Computed values

SevenNet-0 (machine-learned potential) gives the (010) surface of Ge2N2O in Cc (5.4 Å film) a surface energy of 1.01 J/m².